DFT results

We ran HSE on the •Si≡O3 defect near the SiO2/Si(001) interface (3.1 Å into the amorphous SiO2 from interface 1, E_F at the VBM of Si, vs. H2 molecules) (remark: one site in one model; not checked against measurements) and found that its defect formation energy at charge +1, measured from the H-passivated configuration of the site is 1.76 eV, its defect formation energy at charge 0, measured from the H-passivated configuration of the site is 2.02 eV and its defect formation energy at charge -1, measured from the H-passivated configuration of the site is 3.54 eV.